HSE06 run on Tl2Cu(SeO4)2·6H2O [P21/c] finished: calculated minimum direct band gap = 4.26 eV, calculated band gap with SOC = 4.22 eV
r²SCAN run on orthorhombic Fe3Ni2 [Immm] finished: average net Bader charge per Fe atom = 0.24 e, average net Bader charge per Ni atom = -0.36 e
r2SCAN+rVV10 run on tetragonal Sr4Bi2O [I4/mmm] finished: V_zz at the Bi nucleus = -7.29 ×10²¹ V/m², electric field gradient asymmetry η at the bismuth nucleus = 0.00, magnitude of e²qQ/h at the Bi site = 74.4 MHz, frequency of the uppermost Bi NQR line = 12.4 MHz, V_zz at the O nucleus = 4.01 ×10²¹ V/m², electric field gradient asymmetry η at the oxygen nucleus = 0.00
r²SCAN run on CaAu4Zn6 [P-6m2] finished: volume-normalised absorption cross-section of a small spherical particle in water over 400–700 nm = 13 μm²/μm³, volume-normalised absorption cross-section of a small spherical particle in water over 700–1350 nm = 2.0 μm²/μm³
r²SCAN run on rhombohedral HoAu3Al7 [R-3c] finished: volume-normalised absorption cross-section of a small spherical particle in water over 400–700 nm = 9.7 μm²/μm³, volume-normalised absorption cross-section of a small spherical particle in water over 700–1350 nm = 3.4 μm²/μm³
r²SCAN run on monoclinic Rh3PdB2 [C2/m] finished: worst-axis ρ_0λ = 13.8 ×10⁻¹⁶ Ω m²
r2SCAN+U shifted to the HSE06 gap run on Mn15CrO32 [C2/m] finished: calculated absorption edge offset above E_g = 0.32 eV, optical absorption edge at 10 μm⁻¹ (direct transitions only) = 4.03 eV, absorption coefficient at 589 nm from direct transitions = 0.00 per μm, ideal solar cell efficiency for a 0.5 μm thick absorber with direct absorption only = 8.9 %
r²SCAN run on hexagonal DyAuIn [P-62m] finished: G = 41.1 GPa, Young's modulus = 108 GPa, ν = 0.31, density ρ = 11.6 g cm⁻³, bulk modulus B = 93.9 GPa, A^U = 2.2